Calculations on K$_{16}$Si$_{7}$O$_{12}$ in P$\bar{4}$3n, cubic with DFT-r2SCAN yield a V/N of 19.6 Å^3/atom.

Calculations on SbBr$_{3}$ in R$\bar{3}$, rhombohedral with HSE06+D3 yield a formation energy from the elements of -0.61 eV atom⁻¹. As measured, SbBr3 (phase not stated) has a formation enthalpy of -259 kJ/mol, or -0.671 eV/atom (298 K).

With G0W0 with spin-orbit coupling, we obtain for CsBrF$_{6}$ in R$\bar{3}$, rhombohedral a computed band-gap energy of 7.16 eV.

With DFT-r2SCAN, we obtain for La$_{3}$Mg$_{2}$Be$_{2}$Si$_{4}$ in Pmmm, orthorhombic a formation energy from the elements of -0.58 eV atom⁻¹.